Computed values

- Sn3SiGe2N8 in Cm, no. 8: SevenNet-l3i5+D3(BJ) (machine-learned potential) formation energy -0.14 eV per atom